Simulation summary

Task: estimate the HSE06 result for NiMnSiO4 (Pnma).
Answer: formation energy from the elements -2.3 eV per atom